When monoclinic Zn₂CdCoO₄ (Pm) is calculated with DFT-PBE, the average of the 4 shortest interatomic distances from the Co site is 1.974 Å.